* P2₁3 CoSi(100) on top of Fm3̄m KCl(100), lattice match 2: r²SCAN+rVV10 shortest distance across 2.48 Å, interface dipole 1.47 eV